Task: estimate the HISS result for interstitial O near the interface of amorphous HfO2 on amorphous In2O3 (1.7 Å into the amorphous HfO2 from interface 2, bonded to 2 In + 1 O at charge +2, bonded to 2 Hf + 1 In at charge -2) (remark: one site in one model; includes a wider rearrangement of the stack; the defect moves or rebonds away from this site; not converged with the cell's size; the same calculation in HSE06 missed its lab check).
Answer: transition level above valence band of amorphous In2O3 (0/-2) 1.98 eV